Computed values

unsupported (001) nanosheet comprising 6 cationic layers of antipolar Pbca-Hf0.5Zr0.5O2, indexing cell 10.0 × 5.2 × 5.1 Å, alternate-plane Hf/Zr order, substitution per face: 2 NH for O per 53 Å² / r2SCAN+rVV10 (remark: not checked against measurements) / mean bond length of NH2 bound to 2 cations (at the surface) 2.25 Å / mean Bader charge of NH2 bound to 2 cations (at the surface) -0.59 e / mean bond length of O bound to 2 cations (at the surface) 2.00 Å / mean Bader charge of O bound to 2 cations (at the surface) -1.25 e / mean bond length of O bound to 3 cations (at the surface) 2.15 Å / mean Bader charge of O bound to 3 cations (at the surface) -1.35 e